Calculations on a single Cr adatom at a square-microfacet (A-type) step on the Ru(0001) surface with DFT-PBEsol (remark: the same calculation in r2SCAN+rVV10 missed its lab check on metal adatoms; functionals disagree on its spin) yield an adatom adsorption energy at the lower step edge, referenced to the isolated atom (negative if bound) of -4.607 eV.
Calculations on a C atom (in C5H7CuO2; bonded to 3 H and C; one of 2 alike) of the adsorbed product of the step Si-H* + Cu(acac)2 → Si-Cu(acac)* + Hacac on hydrogen-passivated Si(100)-2×1 surface with a single H on every dimer atom (surface coverage 0.85 nm⁻²) with HSE06 ΔSCF on r2SCAN+rVV10 geometries (remark: not checked against measurements; the product may have lower forms) yield a C 1s core-level shift with respect to C bound to 4 H atoms in gaseous CH$_4$ of -1.18 eV.
Calculations on titanium substituting for hafnium neighboring the hydrogen interstitial (Ti$_{Hf}$–H$_{i}$) in HfZrO$_4$ (space group Pc, monoclinic) (polar orthorhombic phase, Hf and Zr in alternate (001) planes, charge 0, spin 1/2, about C1 symmetry, nucleus: Zr with 7 O at 2.04 to 2.26 Å, 3.33 Å from the atom with the most spin) with DD-PBE0 on HSE06 geometries (remark: not checked against measurements) yield a ⁹¹Zr nuclear quadrupole coupling constant (NQCC) of 16.3 MHz.
Calculations on an O atom (bonded to 3 In; to 4 In without the defect; 3.78 Å from the defect) at interstitial H (charge -1; as H on metal; nearest metals In at 1.9 Å, In at 2.1 Å, In at 2.9 Å, In at 3.3 Å and In at 3.4 Å) in amorphous In$_2$O$_3$ (a-In$_2$O$_3$) with DFT (r2SCAN) (remark: not checked against measurements; a learned potential made the glass; usually not the lowest form at this charge; without the cell's charged background, about 0.2 eV higher per unit of positive charge; with the core hole its sign may differ) yield an initial-state O 1s core-level binding energy shift relative to the O average in the defect-free film of -0.69 eV and an O 1s binding energy shift in the initial-state approximation, relative to the same atom without the defect of -0.30 eV.
Calculations on the ligand transfer F* + BCl3 → Cl* + BFCl2, which hands Cl to a top Ga atom (originally bonded to 5 F) on GaF3(01-12) at its fivefold site (2.01 nm² cell) with HSE06-D3(BJ)//r2SCAN+rVV10 (remark: not checked against measurements; the ligand ends on another atom) yield a ΔE from the most strongly bound state found to the isolated products of 1.09 eV.
With r2SCAN+rVV10, we obtain for GaN(0001):F (3 F per 4 top Ga) + 5.7 HF nm⁻² (periodic surface cell, 1.05 nm² in area) (remark: a rebuilt layer, which a real surface needn't reach; the polar slab has an unscreened field) a valence band maximum of the slab's upper half relative to vacuum of -7.86 eV and a LUMO level of the upper half of the slab relative to vacuum of -4.35 eV.
With DFT (r2SCAN), we obtain for Fe on Ti's site in TiSi (space group Pnma) (rich limits set by the pure elements or spontaneous vacancies, ignoring other compounds) (remark: not checked against measurements) a solution energy of Fe under Ti-rich conditions, relative to bulk Fe of 2.37 eV and a solution energy of Fe under Si-rich conditions, relative to bulk Fe of 0.76 eV.
Calculations on the reaction La-O + NH3 → La-NH2 + H-O of one molecule with one La-O bond in non-crystalline La$_2$Si$_2$O$_7$ (for one 2.36 Å La–O bond chosen for its low-energy transition state, attacked La coordinated by 7 O, leaving O by 3 La, La–O–La angles 109° and 110° to that bond) with r2SCAN on r2SCAN+rVV10 geometries (remark: barely checked against measurements; a learned potential made the glass; other bonds change too; probably about 0.2 eV too low, to judge by coupled cluster on molecules; the search is unsure in glasses with a metal; the attacked bond doesn't fully break) yield a reaction barrier measured from the free molecule and the empty glass of 0.56 eV and an activation barrier ΔE‡ referenced to the molecule's most stable precursor state at the bond of 0.26 eV.
With r2SCAN+rVV10//rev-vdW-DF2, we obtain for the dissociation of adsorbed Mo(NH$_3$)(PF$_3$)$_3$ into adsorbed Mo(NH$_2$)(PF$_3$)$_3$ and H on Mo/N-terminated β-Mo$_2$N(001) (remark: the same calculation in rev-vdW-DF2 missed its lab check; only an estimate, as no saddle converged) an activation energy from the adsorbed reactant of 0.52 eV.
With r2SCAN ΔSCF, we obtain for an O atom (neighbours Ga at 1.84 Å (which has 4 O), Ga at 1.93 Å (5 O), Zn at 2.12 Å (3 O), Zn at 2.23 Å (4 O); 2.57 Å from the defect) at interstitial H (charge -1; as H on metal; nearest metals Zn at 1.7 Å, Zn at 1.7 Å, Zn at 2.8 Å, Zn at 3.1 Å and Ga at 3.2 Å) in a-Ga-Zn-O (cation ratio Ga:Zn = 1:1) (remark: not checked against measurements; a learned potential made the glass; usually not the lowest form at this charge; without the cell's charged background, about 0.2 eV higher per unit of positive charge) an O 1s core-level binding energy shift relative to the O average in the defect-free film of -0.45 eV.
Calculations on molybdenum substituting for indium (MoIn) in InP (energetically preferred configuration in each charge state) with DFT (r2SCAN) yield a relaxation volume (charge state +1, electron reservoir at the VBM) of -7.3 Å^3, a relaxation volume for q = +1, E$_F$ at the CBM of 6.3 Å^3, a slope of defect formation energy vs. (001) biaxial tensile strain, charge state +1, Fermi level at VBM of 28 meV/% and a strain sensitivity of the charged-state formation energy at the VBM, q = +1, uniaxial tensile stress along [110], signed per unit tensile strain of 14 meV/%.
With r2SCAN molecular dynamics, we obtain for the recoil ejection of AlF from the surface of F-modified Al(111) (7.3 F nm⁻² added to the bare surface) (single trajectory, recoil energy 9.413 eV, whole AlF group kicked along the outward surface normal, 3 Al–F bonds to the surface, group's Al atom 1.58 Å below the topmost atom, 0.83 nm² cell, 0 K) an attractive force drawing AlF back to the surface after 8.52 fs of 5.98 eV/Å, an attractive force drawing AlF back to the surface after 19.58 fs of 5.18 eV/Å, an attractive force drawing AlF back to the surface after 32.18 fs of 3.82 eV/Å, an attractive force drawing AlF back to the surface after 53.89 fs of -0.07 eV/Å, an attractive force drawing AlF back to the surface after 78.13 fs of 0.69 eV/Å and an attractive force drawing AlF back to the surface after 104.22 fs of -0.03 eV/Å.